A Hf atom occupying a La lattice site (site 2 of 5) in MgLa12In3 (P4/mmm, no. 123) (8.33% Hf) was studied in DFT-HSE06, where its density of states within about 0.4 eV of the Fermi level equals 1.043 states/eV per atom.
Within HSE03, a (001)-oriented Rh2ZnIn5 surface (P42/m, no. 84) (7.1 Å film) is found to have a work function of 4.13 eV.
Within HISS, a (110)-oriented FeIr2Ni8 surface (C2/m, no. 12) (3.4 Å film) (remark: doubtful: it includes the strain energy of another functional's geometry) is found to have a surface energy of 1.86 J/m².
a (11-20)-oriented W2RuIr4Cu surface (P3m1, no. 156) (6.8 Å film) was studied in BLYP, where its theoretical band gap equals 0.00 eV.
Within DFT-r2SCAN, a (311)-oriented diamond cubic Si surface (9.8 Å film, hydrogen-capped) is found to have a theoretical band gap of 1.52 eV. In experiments on bulk Si (cubic, Fd-3m), the band gap is 1.12 eV (298 K).
A neutral Cd vacancy in CdZnO2 (I-42d) (32-atom cell, from the pure elements) was studied in DFT-HSE06 (remark: doubtful: it includes the strain energy of another functional's geometry), where its defect formation energy equals 5.09 eV.
Within DFT-PBEsol, Y substituting for V in VRh3 (Pm-3m) (1 in 8) is found to have a substitution energy of -0.12 eV.
Within r2SCAN+SOC, La3YZn3Ga (R3m, no. 160) (remark: doubtful: it includes the strain energy of another functional's geometry) is found to have an energy of mixing from La4Zn3Ga and Y4Zn3Ga in the R-3m structure of 15.93 meV/atom.
NaLaTl2I6 (R3, no. 146) was studied in DFT-PBEsol, where its bulk modulus equals 14 GPa.
Within DFT-PBEsol, a Cl atom occupying a F lattice site (4-fold site) in Tl5F3Br2 (C2/m, no. 12) (1 in 9) is found to have a lattice constant b of 4.294 Å, a lattice constant c of 10.22 Å, a mean distance from the doped site to its 4 nearest neighbours of 3.010 Å and a change in volume per atom of -0.264 %.
Within DFT-r2SCAN, Cs2PbTe2 (C2/c, no. 15) is found to have a lattice constant a of 11.44 Å, a lattice constant b of 15.76 Å and a lattice constant c of 7.873 Å.
Within r2SCAN+SOC, a N atom occupying a C lattice site (site 6 of 7) in Hf2Ta3Nb2C7 (I4mm, no. 107) (14.3% N) is found to have a density of states within about 0.4 eV of the Fermi level of 0.286 states/eV per atom.
Within WC, cubic perovskite BaNbO3 (Pm-3m) is found to have a theoretical band gap of 0.00 eV.
A sheet of PbCdBr2I2 (C2/m, no. 12) (2 layers) was studied in rVV10, where its hole mass (harmonic mean over directions) equals 0.706 m_e.
Within TM, a (100)-oriented Hf2RuSi2 surface (P4/mbm, no. 127) (15.6 Å film) (remark: doubtful: it includes the strain energy of another functional's geometry) is found to have a surface energy of 2.79 J/m².
Within DFT-r2SCAN, Zr substituting for Ca in Ca2Pd3Zn (R-3m) (1 in 8) is found to have a lattice constant a of 5.577 Å, a lattice constant c of 12.32 Å, a mean distance from the doped site to its 16 nearest neighbours of 3.158 Å and a change in volume per atom of -1.081 %.
A Ta atom occupying a Zr lattice site (site 1 of 2) in MgZr6Sn (P-6m2, no. 187) (1 in 18) was studied in N12 (remark: doubtful: it includes the strain energy of another functional's geometry), where its substitution energy equals 0.70 eV.
Within DFT-HSE06, an In atom occupying a Ga lattice site (next to 8 Ga and 4 La) in LaScGa6 (P4/mmm, no. 123) (1 in 24) is found to have a density of states within about 0.4 eV of the Fermi level of 0.368 states/eV per atom.
Ti2SiSb3 (P-4m2, no. 115) was studied in HISS+SOC, where its density of states within about 0.4 eV of the Fermi level equals 0.292 states/eV per atom.
Within LAK, Ta substituting for Al (site 2 of 2) in D022 VAl3 (I4/mmm) (1 in 27) (remark: doubtful: it includes the strain energy of another functional's geometry) is found to have a substitution energy of 1.58 eV.
Within DFT-PBEsol, Ni3AuInBi (P3m1, no. 156) is found to have a volume of 15.3 Å³ per atom.
a (11-20)-oriented CaZnOS surface (P63mc, no. 186) (5.6 Å film) was studied in DFT-PBEsol, where its electron affinity equals 2.46 eV.
Neutral interstitial Si in Sc3Si5 (P31m, no. 157) (24-atom cell, Sc-rich) was studied in DFT-r2SCAN, where its defect formation energy equals 3.09 eV.
Within optB88-vdW, Hf substituting for Ti in TiMoSi (P31m) (1 in 9) is found to have a density of states within about 0.4 eV of the Fermi level of 0.847 states/eV per atom.
ZnBi2O4 (C2/m, no. 12) was studied in DFT-HSE06, where its shortest distance between two atoms equals 2.003 Å.
Within DFT-PBEsol, MgPbSe2 (R3m, no. 160) is found to have a bulk modulus of 57 GPa.
Neutral antisite Nb on the Cr sublattice in a sheet of NbCr2Se6 (27-atom cell) was studied in DFT-r2SCAN, where its work function equals 5.35 eV.
a (001)-oriented ScSe2 surface (C2/m, no. 12) (20.9 Å film) was studied in TASK, where its ionization potential equals 5.22 eV.
Within r2SCAN+D3(BJ)-ATM, a neutral Mg-site vacancy in Mg2VRh5B2 (P4/mbm, no. 127) (40-atom cell, from the pure elements) (remark: doubtful: it includes the strain energy of another functional's geometry) is found to have a defect formation energy of 3.05 eV.
Neutral antisite Bi on the Ag sublattice (site 2 of 2) in Ag3BiTe4 (C2/m, no. 12) (24-atom cell, from the pure elements) was studied in DFT (LDA) (remark: doubtful: it includes the strain energy of another functional's geometry), where its defect formation energy equals -0.90 eV.
A neutral Fe-site vacancy (site 4 of 4) in Fe4Co5Ni7 (P2/m, no. 10) (32-atom cell, from the pure elements) was studied in MACE-MPA-0 (machine-learned potential), where its defect formation energy equals 1.96 eV.
The (001) surface of IrPtGe2 (P21/m) (6.2 Å film) was studied in DFT-r2SCAN, where its work function equals 4.60 eV.